Calculated properties

HSE06 hybrid DFT predicts that TiCuAl3 (P3m1, #156) (remark: without LO-TO splitting) has a maximum zone-center phonon frequency (no LO-TO splitting) of 368 cm^-1.